Computed values

Sr2ScTaS6 (P2_1/c), holes by HSE06+SOC -> peak thermoelectric power factor per relaxation time at 600 K 16 ×10¹⁰ W/(m K² s), peak thermoelectric power factor per relaxation time at 900 K 29 ×10¹⁰ W/(m K² s)